Calculated properties

## Zr3Fe2Rh, (110) film, about 9 Å thick ({110} on the underlying cubic axes), with Ni for the outermost Fe
HSE results
theoretical electronic band gap: 0.00 eV

## bismuth ruthenium aluminum oxide (BiRu2AlO6) [R3, rhombohedral], neutral point defect V_Ru (site 2 of 2), supercell size: 40 atoms, reference: pure elements
AM05 results
remark: doubtful: it includes the strain energy of another functional's geometry
formation enthalpy: -1.47 eV

## manganese diantimonide(1 1 1) surface [Pa-3, cubic], 7.5 Å thin film
CHGNet 0.3.0 (machine-learned potential) results
surface formation energy: 0.38 J/m2

## ordered Hf0.5Ti0.5V5 [C2/m, monoclinic]
HSE results
remark: doubtful: the cell and its end members may not have kept one structure
mixing energy relative to TiV5 and HfV5 in the Cmmm structure: 1.896 meV per atom

## HfScGe2Sb2 [Imma, orthorhombic]
r²SCAN results
average volume per atom: 21.0 Å³/atom

## D03 triiron silicide, point defect Sb_Si, 1 out of 8
r²SCAN results
density of states N(E) averaged over approximately E_F ± 0.4 eV: 0.726 states/eV per atom
spin polarization around the Fermi energy: -43.47 %
total spin moment per cell: 53.21 Bohr magnetons
maximum local spin moment: 2.712 Bohr magnetons

## TiPdNiSn [F-43m], neutral Pd vacancy, 32-atom cell
r²SCAN results
mean outward NN displacement Δr around the defect: -0.107 Å
maximum host-atom displacement: 0.170 Å

## ordered MgSe0.5Te0.5(11-20) surface [R3m, rhombohedral], 15.3 Å thin film
revTPSS results
remark: doubtful: it includes the strain energy of another functional's geometry
surface formation energy: 0.35 J/m2

## K2VCl3F(0 1 0) surface [Immm, orthorhombic], 12.2 Å thin film
HSE results
remark: not the ground state
average nearest-neighbor distance: 2.560 Å
separation of the film's two opposite outermost atomic planes: 10.18 Å
minimum atomic pair distance r_min: 2.080 Å

## Cs2NbSeCl5(1 0 0) surface [I4mm, tetragonal], 3.6 Å thin film
GAM results
theoretical electronic band gap: 1.87 eV

## IrNiCuAg4 intermetallic [Cm, monoclinic]
r²SCAN results
average volume per atom: 14.9 Å³/atom

## Cs2MgZnAg2S4 [C222, orthorhombic]
MACE-MPA-0+D3(BJ) (machine-learned potential) results
formation enthalpy: -0.96 eV/atom

## Mn2Bi3 intermetallic, (0001) slab, ca. 9 Å thick, outermost manganese exchanged for rhenium
r²SCAN results
remark: doubtful
density of states N(E) averaged over approximately E_F ± 0.2 eV: 0.722 states/eV per atom
spin polarization around the Fermi energy: -1.06 %
maximum local spin moment: 3.577 Bohr magnetons

## orthorhombic barium orthosilicate, point defect Bi_Si, 1 out of 4
r²SCAN-L results
total spin moment per cell: 1 Bohr magnetons
maximum local spin moment: 0.277 Bohr magnetons

## potassium silver selenide (KAgSe) [P4/nmm, tetragonal], point defect Cd_Ag, 1 out of 8
GGA-PBEsol results
substitutional energy: 0.26 eV

## HfCo4Zn8 intermetallic [C2/m, monoclinic], neutral point defect H_i, periodic cell with 26 atoms
GGA-PBEsol results
density of states N(E) averaged over approximately E_F ± 0.4 eV: 0.703 states/eV per atom
spin polarization around the Fermi energy: -30.88 %
total spin moment per cell: 6.941 Bohr magnetons
maximum local spin moment: 1.010 Bohr magnetons